First-principles data

silicon dangling bond back-bonded to three silicon atoms near the interface of HfO2 with Si(001), 0.7 Å into the Si from interface 2, the lower (001) face of Si against HfO2, total charge 0, reaction: Si-F + H2O → Si-OH + HF by RPBE (remark: one path at one site in one model; an end point may not be fully relaxed; more than one step, with one saddle converged; not checked against measurements) -> energy of the transition state with respect to a lone neutral passivated site and a free H2O molecule 0.88 eV